formula	case	functional	remark	thermochemical threshold Eth(0 K) [eV]
gas-phase dissociative ionization e⁻ + PhCN → C7H4N⁺ (SMILES N#Cc1[c]cccc1) + H + 2 e⁻	parent molecule: benzonitrile	r²SCAN-D4//ωB97X-D3(BJ)	-	13.67
gas-phase dissociative ionization e⁻ + TeCl(NMe2) → TeCl⁺ + NMe2 + 2 e⁻	-	CCSD(T)//ωB97X-D3(BJ)	not checked against measurements	10.88
electron-induced dipolar dissociation of gaseous CH3CHF2 into CHF2⁺ and CH3⁻	parent molecule: 1,1-difluoroethane	B2GP-PLYP-D3(BJ)//ωB97X-D3(BJ)	not checked against measurements	12.76
gas-phase negative ion formation via e⁻ + CoCl(CO)3 → Co(CO)3⁻ + Cl	-	ωB97M-V//ωB97X-D3(BJ)	not checked against measurements; far from the other functionals; the double hybrid and the other functionals disagree; a ground state's spin is unsure	2.36
gas-phase ion-pair formation e⁻ + SiMe2(iPr) → SiMe(iPr)⁺ + CH3⁻ + e⁻	-	r²SCAN-D4//ωB97X-D3(BJ)	not checked against measurements	10.13
the gas-phase ion-pair formation e⁻ + AlMePh → AlMe⁺ + Ph⁻ + e⁻	-	B2GP-PLYP-D3(BJ)//ωB97X-D3(BJ)	not checked against measurements	9.03
electron-attachment-induced NH2 loss from gas-phase SiCl(NH2)2 giving SiCl(NH2)⁻	-	B2GP-PLYP-D3(BJ)//ωB97X-D3(BJ)	not checked against measurements	2.37
gas-phase negative ion formation via e⁻ + CH2Cl2 → CH2Cl⁻ + Cl	-	CCSD(T)//ωB97X-D3(BJ)	not checked against measurements	2.65
electron-induced dipolar dissociation of gaseous Pb(OH)3 into Pb(OH)2⁺ and OH⁻	-	CCSD(T)//ωB97X-D3(BJ)	not checked against measurements	8.71
the gas-phase dissociative electron attachment e⁻ + Pd(OH) → Pd + OH⁻	-	PBE0-D3(BJ)//ωB97X-D3(BJ)	not checked against measurements	0.73
the gas-phase dissociative electron attachment e⁻ + WHCl3 → WCl3⁻ + H	-	CCSD(T)//ωB97X-D3(BJ)	not checked against measurements	0.94
electron-impact dissociative attachment of CoF2(OH) gas forming CoF(OH) and F⁻	-	CCSD(T)//ωB97X-D3(BJ)	not checked against measurements	0.00